r²SCAN+rVV10 gives the (100) surface of SeS2 (P1) (ending in S over S and S, from the bulk band edges) an E_vac − E_CBM of 4.06 eV.